Calculated properties

Formula, Symmetry, System, Theory, Remark, Result
amorphous Al2O3 with 7.2 OH per 100 Å² of surface, -, "Mo(CO)6 adsorbed on a full inhibitor layer of CF3COOH (bound by CF3COOH + OH* → C2O2F3* + H2O; 3.6 per nm²), less one molecule per cell,, 1.11 nm² supercell", ωB97M-V//r2SCAN+rVV10, not checked against measurements; one patch of a glass that a learned potential made; the slab has a lower form, molecular adsorption energy (negative if bound) -1.12 eV
ZrN (zirconium mononitride), Fm-3m, V_Zr–Cl complex, RPBE on rescaled r2SCAN geometries, "not checked against measurements; the small cell strains the interstitial, raising its energy", log10 of the vacancies per host atom needed to trap half of the Cl (100 °C) -42.3; log10 of the vacancies per host atom needed to trap half of the Cl (400 °C) -23.7; log10 of the vacancies per host atom needed to trap half of the Cl (800 °C) -15.0
outdiffusion of hydrogen at the IrSi(011) surface with Si termination, -, "axes b < a < c, the most weakly bound atom of an adsorbed layer of 10.2 H atoms/nm² (8 per cell), with the others left on the surface, from its most stable site 2.15 to 4.3 Å deep to that up to 2.15 Å deep, no tunneling", rev-vdW-DF2 + harmonic transition-state theory, "not checked against measurements; a whole plane shifted sideways, so it may depend on the slab's size", log10 of the rate constant in s⁻¹ (200 °C) 7.4; log10 of the rate constant in s⁻¹ (300 °C) 8.3; log10 of the rate constant in s⁻¹ (400 °C) 9.0
fluorinated monoclinic HfO2(-111) at a coverage of 18.3 F nm⁻², -, "one impact of a neutral 15 eV Ar atom, incident along the normal, aimed at a point 0.1 Å from the highest Hf atom, on a line that passes 0.54 Å from F 1.8 Å above the top and 0.10 Å from Hf at the top, slab at 0 K", r2SCAN molecular dynamics, "not checked against measurements; one trajectory, not a mean", "number of the slab's bonds left broken (between the atoms that remain, after relaxing) 6; number of new bonds in the slab (between the atoms that remain, after relaxing) 5"
L12 TaRh3, Pm-3m, "(001) top surface, current along [100], single crystal with fully diffuse surfaces", r2SCAN + a Boltzmann size-effect model, not checked against measurements; its bulk resistivity comes from a calculation that missed its lab check, thin-film resistivity at 295 K (5 nm thick) 18.0 μΩ cm; thin-film resistivity at 295 K (10 nm thick) 13.3 μΩ cm; thin-film resistivity at 295 K (20 nm thick) 10.7 μΩ cm
zinc-blende SiGe, F-43m, "Cr migration by the interstitial mechanism, an ordered alloy, path: the lowest for long-range travel, charge +1", DFT-r2SCAN, a rival form or path lies close; not checked against measurements, migration volume (positive if pressure raises the barrier) 5.5 Å³; slope of the migration barrier with tensile biaxial strain in the (001) plane -38 meV/%; slope of the migration barrier with tensile strain under uniaxial stress along [110] (minimum over orientations) -31 meV/%; slope of the migration barrier with tensile strain under uniaxial stress along [110] (maximum over orientations) -6 meV/%
nitrided 4H-SiC/SiO2 stack with (0001) and (000-1) interfaces, -, Si atom (bonded to 3 O at 1.61 to 1.64 Å and 1 Si at 2.57 Å; 1.3 Å from the defect's centre; 4.9 Å into the amorphous SiO2 from the interface at the Si face (0001) of 4H-SiC) at an O vacancy (charge 0; 4.6 Å into the amorphous SiO2 from the interface at the Si face (0001) of 4H-SiC) in a stack, HSE06 ΔSCF, atoms' shifts narrowly missed their lab check; one small model of the interface; the frozen core made Si's shifts 12% too large in test molecules; includes this model's interface dipole, core-level Si 2p binding-energy shift (relative to the mean line inside the 4H-SiC without the defect) 2.12 eV
Ta2N (ditantalum nitride), P-31m, "aluminum diffusing by the vacancy mechanism, Ta sublattice, paired with V_Ta, rich limits at the elemental references or the onset of spontaneous vacancy formation, other compounds not considered", optB86b-vdW on r2SCAN geometries, the same calculation in r2SCAN missed its lab check; diffusion in real samples may be far faster, activation energy of diffusion with equilibrium vacancies (Ta-rich) 6.00 eV; activation energy of diffusion with equilibrium vacancies (N-rich) 4.45 eV
ruthenium atom replacing molybdenum next to a missing sulfur atom in a free-standing 2H-MoS2 monolayer, -, -, r2SCAN+rVV10, -, most stable charge with Fermi level in mid gap 0.00 e
amorphous InGaO_x (In/Ga = 1/5), -, "O atom (bonded to 1 In and 2 Ga; 3.47 Å from the defect) at interstitial H (charge -1; as a hydroxyl; nearest metals Ga at 2.4 Å, Ga at 2.4 Å, In at 2.5 Å, In at 2.6 Å and Ga at 3.0 Å)", HSE06 on r2SCAN geometries, "such values missed their lab check; a learned potential made the glass; metals trap two of the electrons, and in HSE06 such forms are almost never as stable as charge +1", quadrupole coupling C_Q of ¹⁷O 6.05 MHz
gas-phase reaction SnMe(NMe2)3 → Sn(NMe2)3 + Me, -, -, PBE0-D3(BJ), -, bond dissociation enthalpy at 298 K 246.9 kJ/mol; reaction entropy at 298 K and 1 bar 151 J/(mol K)
Mg(NH2OH)(H2O)5²⁺ (aq), -, "octahedral, singlet, ligand bound by 1 O on N, protonated at amine N; ligand, in any protonation state: hydroxylamine", B3LYP-D4/C-PCM with no outer waters, -, bond length from Mg to the ligand's O on N 2.021 Å; shortest bond length from Mg to water 2.090 Å; longest bond length from Mg to water 2.114 Å
rock-salt lanthanum monotelluride, -, cell and coordinates from the r²SCAN meta-GGA, PBEsol + Boltzmann transport with a constant mean free path, "not checked against measurements; without dispersion, so weakly bound layers or chains may lie too far apart", "transverse orbital magnetoresistance Δρ/ρ (averaged over three axes, with field times mean free path at 100 T nm) 0.45 %; transverse orbital magnetoresistance Δρ/ρ (averaged over three axes, with field times mean free path at 1000 T nm) 8.7 %; longitudinal orbital magnetoresistance Δρ/ρ (averaged over three axes, with field times mean free path at 100 T nm) 0.28 %; longitudinal orbital magnetoresistance Δρ/ρ (averaged over three axes, with field times mean free path at 1000 T nm) 2.0 %"
HfN (hafnium mononitride), Fm-3m, oxygen interstitial migration, RPBE + harmonic transition-state theory on rescaled r2SCAN geometries and vibrations, "not checked against measurements; most of the impurity would be trapped at vacancies, so a measured diffusivity would be lower", log10 of the diffusivity in m²/s (100 °C) -35.4; log10 of the diffusivity in m²/s (400 °C) -22.2; log10 of the diffusivity in m²/s (800 °C) -16.0; activation energy of diffusion (Arrhenius slope at 400 °C) 2.20 eV; log10 of the diffusion prefactor D0 in m²/s (400 °C) -5.7
reaction AlH(N(CH3)2)2* → AlH(N(CH3)2)* + N(CH3)2* on Al-terminated Al3Ta(110), -, -, optB88-vdW//rev-vdW-DF2, this method puts whole depositions too far uphill, reaction energy (each species adsorbed separately) 0.51 eV
gas-phase electron-impact dissociative ionization BH(PH3) + e⁻ → H⁺ + B(PH3) + 2e⁻, -, -, ωB97M-V//ωB97X-D3(BJ), not checked against measurements; a ground state's spin is unsure, thermochemical threshold energy at 0 K 17.33 eV
"GaMe3 adsorbed on fluorinated wurtzite ZnO(10-10), with 11.9 F per nm²", -, "adsorbed as the whole molecule, 0.75 per square nanometre", RPBE-D3//r2SCAN+rVV10, "not checked against measurements; partly dissociated, with a bond stretched by over 18%; the surface is metastable, as it has a lower form; at best metastable, as a reacted form is lower in r2SCAN+rVV10; a bond of the surface opens", adsorption energy (negative if bound) -0.88 eV
gas-phase ion-pair formation e⁻ + MoOCl(NEtMe) → MoO(NEtMe)⁺ + Cl⁻ + e⁻, -, -, r2SCAN-D4//ωB97X-D3(BJ), not checked against measurements; a ground state's spin is unsure, thermochemical threshold energy at 0 K 8.09 eV
Ni(100) with adsorbed SiCl4 and no other surface species or termination layer, -, "adsorbed as the whole molecule, 1.04 per square nanometre", r2SCAN+rVV10, "at best metastable, as a reacted form is lower in r2SCAN+rVV10", shortest bond from adsorbate Cl to surface Ni 2.36 Å; largest change in Si-Cl bond length on adsorption 0.037 Å
monoclinic gallium(III) oxide, -, "oxygen-vacancy-assisted migration of oxygen-site sulfur, path: the lowest for long-range travel along one line, charge +2", DFT-HSE06, not checked against measurements, lowest principal value of the saddle's elastic dipole less the ground state's orientation average (positive if it expands the crystal) -18.1 eV; middle principal value of the saddle's elastic dipole less the ground state's orientation average (positive if it expands the crystal) 0.6 eV; highest principal value of the saddle's elastic dipole less the ground state's orientation average (positive if it expands the crystal) 4.8 eV
gaseous InMe(NHMe), -, name: methyl(methylamido)indium, ωB97M-V//ωB97X-D3(BJ), -, In 5s share of the extra electron's orbital in the relaxed anion 35 %; In 5p share of the extra electron's orbital in the relaxed anion 30 %; C 2p share of the extra electron's orbital in the relaxed anion 18 %; share of the extra electron's orbital in the relaxed anion that lies outside the free atoms' occupied shells 6 %; root-mean-square radius of the extra electron's orbital in the relaxed anion 2.2 Å
amorphous In-Ga-Zn-O (In:Ga:Zn = 2:3:1), -, "In atom (with a share of the trapped electrons; neighbours O at 2.15, 2.17, 2.18, 2.22 and 2.31 Å; nearest metal Ga at 2.84 Å; 2.53 Å from the defect) at an O vacancy holding one H (charge -1; as H on metal; the missing O was bonded to 1 In and 2 Ga; nearest metals Ga at 1.6 Å, Ga at 2.2 Å, In at 2.5 Å, Ga at 2.7 Å and Ga at 3.5 Å)", HSE06 on r2SCAN geometries, "such values missed their lab check, which had only other elements; a learned potential made the glass; it may ionize in a larger cell; metals trap two of the electrons, and in HSE06 such forms are almost never as stable as charge +1", quadrupole coupling C_Q of ¹¹⁵In 182 MHz; field-gradient asymmetry η 0.76
gaseous BI2, -, name: boron diiodide, binary-encounter-Bethe (BEB) theory on Hartree-Fock orbitals with an ωB97M-V threshold, not checked against measurements, "electron-impact ionization rate coefficient (Maxwellian electrons, kT = 2 eV) 7.4e-16 m³/s; electron-impact ionization rate coefficient (Maxwellian electrons, kT = 3 eV) 4.9e-15 m³/s; electron-impact ionization rate coefficient (Maxwellian electrons, kT = 5 eV) 2.6e-14 m³/s; electron-impact ionization rate coefficient (Maxwellian electrons, kT = 10 eV) 1.1e-13 m³/s"
isolated neutral Ar–La atom pair, -, "lowest electronic state found, relative to the separated-atom limit", scalar-relativistic PBE0, not checked against measurements, interaction energy (1.2 Å apart) 84.76 eV; interaction energy (1.3 Å apart) 59.12 eV; interaction energy (1.4 Å apart) 41.65 eV; interaction energy (1.5 Å apart) 29.57 eV; interaction energy (1.6 Å apart) 20.99 eV; interaction energy (1.8 Å apart) 10.68 eV
polar Pca2₁ orthorhombic ZrO2, -, "(001)-oriented film under -3% epitaxial (biaxial) strain, coherent polarization switching through the tetragonal phase", HSE06 on r2SCAN+rVV10 geometries, not checked against measurements, switching barrier 43.9 meV per formula unit
amorphous In-Ga-Zn-O (In:Ga:Zn = 10:1:1), -, "O atom (bonded to 3 In and 1 Zn at 2.11 to 2.24 Å), sample 1, generated by quenching, no defect introduced", r2SCAN with semicore states, such values missed their lab check; a learned potential made the glass, quadrupole coupling C_Q of ¹⁷O 3.48 MHz
isolated neutral Ni–Hg atom pair, -, "head-on impact, CM-frame energies, lowest electronic state obtained", scalar-relativistic MP2, "not checked against measurements; less sure, as one determinant describes the pair poorly", distance of closest approach (at 3 eV) 1.891 Å; distance of closest approach (at 10 eV) 1.640 Å
bare tungsten(110), -, "reaction Mo(NMe2)4 → C8H23MoN4* + H* (by C-H scission; Mo(NMe2)4 = tetrakis(dimethylamido)molybdenum) at a full inhibitor layer of butanethiol (bound by BuSH → C4H9* + S* + ½ H2; 2.7 per nm²), less one molecule per cell,, 10 Pa gas pressure, 1.48 nm² cell", transition-state theory on optB88-vdW//r2SCAN+rVV10, not checked against measurements; an unconfirmed saddle; its electronic state is in doubt; with estimated vibrations, Arrhenius activation energy of the reaction from the adsorbed state (250 °C) 0.62 eV; log10 of the rate constant of the reaction from the adsorbed state in s⁻¹ (250 °C) 2.7
amorphous InGaZnO4 of low density (5.24 g/cm³), -, "Ga atom (bonded to 4 O; 3.80 Å from the defect) at interstitial H (charge -1; as H on metal; nearest metals Zn at 1.7 Å, Zn at 1.8 Å, In at 3.1 Å, In at 3.4 Å and Zn at 3.7 Å)", DFT-r2SCAN, such values missed their lab check; a learned potential made the glass; the structure isn't a minimum in HSE06; usually not the lowest form at this charge; includes a lasting rearrangement of the glass, quadrupole coupling C_Q of ⁷¹Ga -12.6 MHz; field-gradient asymmetry η 0.41
bare C54-TiSi2(001), -, "MoO2Cl2 adsorbed on a full inhibitor layer of 3-hexyne (bound by hexyne → C6H9* + H*; 2.6 per nm²), 1.57 nm² cell", r2SCAN+rVV10, the slab has a lower form, shortest distance from the molecule's O to the surface's Ti 1.92 Å; shortest distance from the molecule's Mo to the surface's Si 2.40 Å; height of the precursor's Mo above the undisturbed layer's top heavy atom -1.5 Å; net Bader charge of the adsorbed molecule -2.12 e
WSi2 (tungsten disilicide), I4/mmm, "isolated [001] wire in vacuum, 1.28 nm in diameter,, 75 atoms per unit cell, composition W25Si50", DFT-r2SCAN, this method missed its lab check on elements' work functions, work function 4.43 eV
Au (gold), Fm-3m, selenium replacing gold at the intrinsic stacking fault on the (111) plane, DFT-r2SCAN, -, Bader charge of Se (on the site nearest the fault plane) -0.12 e; distance from Se to its nearest atom (on the site nearest the fault plane) 2.853 Å; Bader charge of Se (far from the fault) -0.12 e; distance from Se to its nearest atom (far from the fault) 2.941 Å; relaxation volume (far from the fault) 3.8 Å³